r2SCAN+rVV10 run on Cs2SeBr2Cl4 (I4/mmm) finished: ΔE_hull = 3 meV per atom, cohesive energy of the solid = 2.72 eV atom⁻¹, density = 3.85 g/cm^3
r²SCAN run on RbSnF5 (C2/c) finished: ΔE_hull = 18 meV per atom, cohesive energy of the solid = 4.06 eV atom⁻¹, density = 3.38 g/cm^3, formation enthalpy with spin-orbit coupling = -2.859 eV atom⁻¹
r²SCAN run on CuS4Sc2Tl (Cmcm, No. 63) finished: ΔE_hull = 24 meV per atom, cohesive energy of the solid = 4.75 eV atom⁻¹, density = 4.92 g/cm^3, formation enthalpy with spin-orbit coupling = -1.501 eV atom⁻¹
r2SCAN+rVV10 run on iodine monochloride (P2_1/c, No. 14) finished: ΔE_hull = 0.0 meV per atom, cohesive energy of the solid = 1.63 eV atom⁻¹, density = 4.05 g/cm^3, formation enthalpy with spin-orbit coupling = -0.255 eV atom⁻¹ [measured: density 3.66 g/cm³ (β, 273 K), formation enthalpy -8.4 kcal/mol (298 K)]